Q: What does HSE06 hybrid DFT give for the elemental silicon (010) surface in #12 (7.7 Å film with H-terminated surfaces)?
A: The E_vac − E_VBM is 5.8 eV.

Q: What does HISS give for neutral Sn_{Hf} (site 2 of 2) in SnTiHf2S8 in #156 (cell size N_atoms = 36)?
A: The calculated width of the largest electronic gap close to E_F is 1.536 eV and the calculated E_LUMO − E_HOMO is 1.536 eV.

Q: What does HSE06 hybrid DFT give for the MgCaF4 (110) surface in #15 (film thickness 9.6 Å)?
A: The E_vac − E_VBM is 8.8 eV.

Task: estimate the r2SCAN meta-GGA result for a neutral P vacancy (site 1 of 3) in In4NP3 in P3m1 (32-atom cell).
Answer: average nearest-neighbor outward relaxation at the defect site -0.150 angstrom and displacement d_max of the most displaced host atom 0.383 angstrom

Q: What does DFT (PBEsol) give for Nb4Au in C2/m?
A: The lowest zone-centre optic mode frequency (negative when imaginary) is 59.77 cm-1.

Task: estimate the DFT (PBEsol) result for Cd_{In} in BiIn2Pd8 in #65 (1-in-6 replacement).
Answer: DOS near E_F (about ±0.4 eV) 0.525 states/eV per atom

Task: estimate the DFT-LDA result for neutral V_{Ge} (site 4 of 5) in Ge9C in #8 (30-atom simulation cell, Ge-rich chemical potentials) (remark: doubtful: it includes the strain energy of another functional's geometry).
Answer: energy of formation 2.3 eV

Task: estimate the DFT-LDA result for the rock-salt tin(II) selenide (110) surface (film thickness 14.7 Å) (remark: doubtful: it includes the strain energy of another functional's geometry).
Answer: specific surface energy 0.5 J/m²

Task: estimate the HSE06 hybrid DFT result for Te substituting for Se (site 1 of 2) in Y4AsSe3 in Cmmm (1 in 12).
Answer: DOS near E_F (about ±0.4 eV) 0.352 states/eV per atom

Q: What does r2SCAN meta-GGA give for Sr_{Ba} in CuBaSi in #198 (1-in-8 replacement)?
A: The DOS near E_F (about ±0.4 eV) is 0.525 states/eV per atom.

Q: What does DFT (PBEsol) give for the Pd3Te2 (110) surface in #63 (film thickness 7.4 Å)?
A: The specific surface energy is 0.8 J/m².

Task: estimate the r2SCAN+rVV10 result for the NiIr4Y5 (110) surface in #123 (film thickness 4.7 Å).
Answer: E_vac − E_F 3.3 eV

Task: estimate the DFT (PBEsol) result for the ZrAsS (100) surface in #71 (film thickness 3.6 Å).
Answer: E_vac − E_F 4.0 eV

Task: estimate the r2SCAN meta-GGA result for a neutral Cu vacancy in CaCu2Al in P63/mmc (32-atom cell, from the pure elements).
Answer: energy of formation 1.0 eV

Task: estimate the DFT (PBEsol) result for Pd8Se7S in #1.
Answer: mean atomic volume 19 Å3/atom

Q: What does HSE06 hybrid DFT give for UNa4O5 in #87?
A: The cell parameter a is 7.570 angstrom, the c-axis lattice parameter is 4.617 angstrom, the mass density is 5.147 g/cm³, the mean nearest-neighbour distance is 2.168 angstrom and the shortest interatomic distance is 2.000 angstrom.
As measured, it has a = 7.557, c = 4.641 Å.